Calculated properties

1. Y2RuZnC (P4/mmm), -1% biaxial strain in the (100) plane: PET-OMat-S (machine-learned potential) volume 19 Å³ per atom
2. tetragonal CaPd2SiP (I4mm, No. 107), +0.5% uniaxial strain along [100]: r2SCAN meta-GGA lattice constant c 9.886 Å, density 6.093 g/cm³, mean distance to the nearest neighbour 2.494 Å, shortest distance from Si to its first shell of neighbours 2.235 Å, longest distance from Si to its first shell of neighbours 2.447 Å, mean transverse strain -0.137 %
3. monoclinic CrIr2Te4 (C2/m, No. 12): r2SCAN meta-GGA density of states within about 0.2 eV of the Fermi level 0.321 states/eV per atom, spin polarisation near the Fermi level 83.52 %, largest spin moment on one atom 3.333 μB
4. tetragonal PbLa2Nb2O9 (I4/mmm, No. 139): HSE06 hybrid DFT formation energy -2.9 eV per atom
5. orthorhombic RhNiCu2Al4 (Imm2, No. 44): r2SCAN meta-GGA volume 13 Å³ per atom
6. Ti3Ni2Ga3 (P-62m): MACE-MPA-0 (machine-learned potential) formation energy -0.5 eV per atom
7. trigonal MgBeMn4Se6 (P3m1, No. 156): SevenNet-0 (machine-learned potential) shear modulus (Hill average) 15.56 GPa, Young's modulus (Hill average) 42.23 GPa, elastic constant C11 68.13 GPa, elastic constant C12 36.53 GPa, elastic constant C13 36.22 GPa, elastic constant C33 91.92 GPa
8. monoclinic Bi8TeSe3P2 (Pm, No. 6): SevenNet-0 (machine-learned potential) (remark: doubtful: it includes the strain energy of another functional's geometry) formation energy -0.1 eV per atom
9. trigonal Zn7HgSe7Te (P3m1, No. 156), -1% uniaxial strain along [0001]: GGA-PBEsol energy relative to the unstrained cell 0.783 meV/atom, uniaxial stress, positive in tension -0.965 GPa
10. tetragonal SiSn (I-4, No. 82): r2SCAN meta-GGA elastic constant C13 43.21 GPa, elastic constant C33 107.1 GPa, elastic constant C44 52.09 GPa, Poisson's ratio (Hill average) 0.229, Vickers hardness (empirical estimate) 6.418 GPa, longitudinal speed of sound in a polycrystal 5.159 km/s
11. tetragonal Al5Pt4Mn (P4/mmm, No. 123): BEEF-vdW magnetic moment 0.2 μB per atom
12. hexagonal Tl4SiC4 (P6_3mc, No. 186): r2SCAN meta-GGA volume 17 Å³ per atom
13. orthorhombic Ti4V2Ge5 (Ibam, No. 72): r2SCAN meta-GGA volume 15 Å³ per atom
14. rhombohedral InGaMgO4 (R3m, No. 160), -0.8% biaxial strain in the (0001) plane: r2SCAN meta-GGA strain normal to the (0001) plane 0.730 %
15. Na3AuTe2 (I4132): r2SCAN meta-GGA density 4.750 g/cm³, mean distance to the nearest neighbour 2.892 Å, lattice constant a 11.34 Å, mean distance from the Na site to its 10 nearest neighbours 3.340 Å
16. orthorhombic distrontium silicide (Pnma, No. 62): HSE06@PBE calculated band gap 0.9 eV
17. GaFe (Pm-3m): MACE-MPA-0 (machine-learned potential) formation energy -0.1 eV per atom
18. tetragonal Rb3OsO4 (I4/mmm, No. 139): PBEsol+SOC largest spin moment on one atom 0.553 μB, largest orbital moment on one atom, in size 0.336 μB
19. cubic KAsN2 (Fd-3m, No. 227): r2SCAN meta-GGA (remark: doubtful) hole mass (harmonic mean over directions) 1.032 m_e
20. rhombohedral PbSn4S5 (R-3m, No. 166): GGA-PBEsol formation energy -0.5 eV per atom
21. tetragonal Ti3MoAl2 (P4/mmm, No. 123), at 8 GPa: HSE06 hybrid DFT calculated band gap 0.0 eV
22. monoclinic Ag2TaPO6 (C2/m, No. 12): HSE06 hybrid DFT density 6.281 g/cm³, mean distance to the nearest neighbour 1.763 Å, lattice constant a 13.13 Å, lattice constant b 6.493 Å, lattice constant c 6.510 Å, β of the conventional cell 93.67 °
23. CdLa2MnO6 (R-3), on the lattice of MgLa2MnO6: r²SCAN+rVV10 magnetic moment 0.3 μB per atom
24. C4H5IN2O (P-1): r²SCAN+D3(BJ) longest distance from I to its first shell of neighbours 2.058 Å